First-principles data

Formula, Symmetry, Case, Method, Result
TaNb2WP4, Pmm2, "Hf substituting for Nb (site 2 of 2), 1 in 8", HSE06, ΔE_sub -0.25 eV
orthorhombic Cd4SSeTe2, Pmmm, -, MVS, calculated E_gap 0.00 eV
Hf12IrPt3, Fm-3, -, r2SCAN, enthalpy of formation -0.55 eV atom⁻¹
tetragonal magnesium lanthanum germanide Mg3La4Ge, P4/mmm, -, PET-MAD-S 1.6 (machine-learned potential), enthalpy of formation -0.33 eV atom⁻¹